TiTaSi2 (titanium tantalum silicide) [Pmm2, #25] by DFT (PBE) → formation energy -0.4 eV atom⁻¹
Au2CuSn3 [P63/mmc] by r2SCAN meta-GGA → formation energy -0.1 eV atom⁻¹
ScIn2GaN4 (scandium indium gallium nitride) [C2/m, #12] by MACE-MPA-0 (machine-learned potential) → formation energy -0.3 eV atom⁻¹
SrTi2HfO6 (strontium titanium hafnium oxide) [R32, #155] by vdW-DF-cx (remark: doubtful: it includes the strain energy of another functional's geometry) → formation energy -3.2 eV atom⁻¹
Cd2SeTe [R3m] by RPBE → formation energy -0.6 eV atom⁻¹
LaNbO4 (lanthanum niobium oxide) [P-4m2, #115] by MACE-MPA-0 (machine-learned potential) → formation energy -2.9 eV atom⁻¹
RuCoNi intermetallic [I4mm, #107] by PET-OMat-S (machine-learned potential) → formation energy 0.1 eV atom⁻¹
MgOSe [R3, #146] by DFT (PBE) → formation energy -1.3 eV atom⁻¹
CaIn2P2 (calcium indium phosphide) [P6_3/mmc, #194] by DFT (PBEsol) → formation energy -0.6 eV atom⁻¹
La2Ag3Ni3Al4 [Amm2] by vdW-DF-C09 → formation energy -0.4 eV atom⁻¹
SnPbS2 (tin lead sulfide) [P4/mmm, #123] by MACE-MPA-0 (machine-learned potential) → formation energy -0.5 eV atom⁻¹
ZrTiTaN3 (zirconium titanium tantalum nitride) [P-3m1, #164], P-3m1-ordered, unlike-pair fraction 0% by DFT (PBE) (remark: doubtful: it includes the strain energy of another functional's geometry) → formation energy -1.4 eV atom⁻¹
InGaAl2Sb4 [P3m1] by r2SCAN meta-GGA (remark: doubtful: it includes the strain energy of another functional's geometry) → formation energy -0.2 eV atom⁻¹
Mn4Ni3Pd intermetallic [Im-3m, #229] by MACE-MPA-0 (machine-learned potential) → formation energy -0.1 eV atom⁻¹
Sr2RhO4 (strontium rhodium oxide) [I4/mmm, #139] by RPBE (remark: doubtful: it includes the strain energy of another functional's geometry) → formation energy -2.0 eV atom⁻¹
Sc4AlN5 (scandium aluminum nitride) [R-3m, #166] by BLYP → formation energy -2.0 eV atom⁻¹